DFT results

Within r2SCAN+rVV10, the ligand transfer F* + HCl → Cl* + HF, which hands Cl to a top Sn atom (originally bonded to 5 O and 1 F) on fluorinated rutile SnO2(110), with 9.3 F per nm² (1.29 nm² cell) (remark: sensitive to the slab's thickness) is found to have a Bader charge of the reacting Sn atom at the transition state of 2.59 e, a Bader charge of the reacting F atom at the transition state of -0.71 e, a Bader charge of the reacting H atom at the transition state of 0.59 e and a Bader charge of the reacting Cl atom at the transition state of -0.53 e.